HfPtGe (P31m), Ir substituting for Pt, 1 in 9 by DFT-r2SCAN (remark: doubtful: the cells may differ in a second way, such as a distortion that only some of them made, so their differences needn't come from the stated change) => electronic density of states near the Fermi level (within about 0.4 eV) 0.336 states/eV per atom
Nb₃TeCl₇, ultrathin sheet by DFT (LDA) (remark: doubtful) => VBM depth below vacuum 5.66 eV